Computed values

Compound & Symmetry & System & Theory & Mean density of states in a window of roughly ±0.4 eV centred on E_F [states/eV per atom] \\
\hline
ZrAgCu & P-6m2 & neutral Zr vacancy, 36-atom cell & DFT-PBEsol & 0.678 \\